Computed values

Within PBEsol ΔSCF on r2SCAN+rVV10 geometries, a C atom (bonded to 2 H, N and C) of intact adsorbed HNEtMe on amorphous HfO2 surface with OH at an areal density of 6.7 nm⁻² (coverage 0.84 per nm²) (remark: not checked against measurements; one small patch, and a learned potential made the glass) is found to have a core-level C 1s binding-energy shift (relative to C bonded to 2 H, N and C in gaseous HNEtMe) of -0.74 eV.

Within PBEsol, the band of the Si-O stretch of OH bonded to Si (mixed with the bend of OH bonded to Si; motion of the slab's own bonds; 8 modes per cell) at the reacting site after the step O-MoOCl3* + H2O → O-MoOCl2(OH)* + HCl (earlier: MoOCl4 binds at O-H and loses Cl as HCl) on low-cristobalite SiO2(101) (single-silanol coverage: 4.9 nm⁻²) (1.6 nm² cell) (remark: such values missed their lab check in r2SCAN+rVV10; the product may have lower forms) is found to have an intensity-weighted average harmonic wavenumber of 896 cm-1.